{"formula": "alpha-V2O5", "xc": "DFT-PBEsol", "net spin moment [μB per atom]": 0.00}
{"formula": "NaLi2VO4", "sg": "Pmn21", "xc": "DFT-PBE", "net spin moment [μB per atom]": 0.00}
{"formula": "BaSrCaP2", "sg": "P3m1, no. 156", "xc": "r²SCANh", "net spin moment [μB per atom]": 0.00}
{"formula": "ordered CsHg0.5Zn0.5F3", "sg": "P4/mmm, no. 123", "xc": "r²SCAN+rVV10", "net spin moment [μB per atom]": 0.00}
{"formula": "CsAlO2", "sg": "Fd-3m, no. 227", "xc": "r²SCAN+rVV10", "net spin moment [μB per atom]": 0.00}
{"formula": "NiAs-type NiPo", "xc": "DFT-r2SCAN", "net spin moment [μB per atom]": 0.00}
{"formula": "KTbTe4", "sg": "P4/nbm, no. 125", "xc": "DFT-PBE", "remark": "4f moments left out", "net spin moment [μB per atom]": 0.00}
{"formula": "Be11CP6", "sg": "P1, no. 1", "xc": "r²SCAN+rVV10", "net spin moment [μB per atom]": 0.00}
{"formula": "Ag3VS4", "sg": "P-43m, no. 215", "xc": "DFT-PBE", "net spin moment [μB per atom]": 0.00}
{"formula": "Ca2ScTe3", "sg": "P63/mcm, no. 193", "xc": "DFT-PBE", "net spin moment [μB per atom]": 0.00}
{"formula": "ZrI3", "sg": "R32, no. 155", "xc": "r²SCAN+D4", "net spin moment [μB per atom]": 0.00}
{"formula": "NpNiSi", "sg": "Pnma", "xc": "DFT-r2SCAN", "net spin moment [μB per atom]": 0.00}
{"formula": "La6Ge3I5", "sg": "C2/m", "xc": "r²SCAN+rVV10", "net spin moment [μB per atom]": 0.00}
{"formula": "KSr3VAs4", "sg": "R3m", "xc": "DFT-PBE", "net spin moment [μB per atom]": 0.00}
{"formula": "Cs2KScBr6", "sg": "I4/m, no. 87", "xc": "r²SCAN+rVV10", "net spin moment [μB per atom]": 0.00}
{"formula": "K3Fe2Cl9", "sg": "Cm, no. 8", "xc": "r²SCAN+U+rVV10", "net spin moment [μB per atom]": 0.00}
{"formula": "NaMnTiI7", "sg": "R3", "xc": "DFT-PBE", "net spin moment [μB per atom]": 0.00}
{"formula": "CaSiH6", "sg": "C2/c", "xc": "DFT-PBE", "net spin moment [μB per atom]": 0.00}
{"formula": "RbFePdF6", "sg": "Pmmm, no. 47", "xc": "r²SCAN+U", "net spin moment [μB per atom]": 0.00}
{"formula": "La2GeBr2", "sg": "R-3m, no. 166", "xc": "r²SCAN+rVV10", "net spin moment [μB per atom]": 0.00}
{"formula": "Rb2K4O3", "sg": "C2/m, no. 12", "xc": "DFT-r2SCAN", "net spin moment [μB per atom]": 0.00}
{"formula": "NaScW2O8", "sg": "P2", "xc": "DFT-r2SCAN", "net spin moment [μB per atom]": 0.00}
{"formula": "TlBeCl3", "sg": "Pnma, no. 62", "xc": "DFT-r2SCAN", "net spin moment [μB per atom]": 0.00}
{"formula": "CsFeTiO4", "sg": "F-43m", "xc": "r²SCAN+U", "net spin moment [μB per atom]": 0.00}
{"formula": "Cs2AgAuCl6", "sg": "C2221, no. 20", "xc": "r²SCAN+rVV10", "net spin moment [μB per atom]": 0.00}
{"formula": "Ba3TlO", "sg": "Pm-3m, no. 221", "xc": "DFT-PBE", "net spin moment [μB per atom]": 0.00}
{"formula": "AlPO4", "sg": "Fddd, no. 70", "xc": "DFT-r2SCAN", "net spin moment [μB per atom]": 0.00}
{"formula": "ZrNiSi", "sg": "P-62m, no. 189", "xc": "DFT-r2SCAN", "net spin moment [μB per atom]": 0.00}
{"formula": "BaWO4", "sg": "Cmcm, no. 63", "xc": "DFT-r2SCAN", "net spin moment [μB per atom]": 0.00}
{"formula": "Na2Mn(SO4)F2", "sg": "C2/c", "xc": "DFT-r2SCAN", "net spin moment [μB per atom]": 0.00}
{"formula": "EuH2B2O3", "sg": "P21, no. 4", "xc": "DFT-r2SCAN", "remark": "the magnetic order is undecided", "net spin moment [μB per atom]": 0.88}
{"formula": "ScMoF6", "sg": "Fm-3m, no. 225", "xc": "r²SCAN+U", "net spin moment [μB per atom]": 0.00}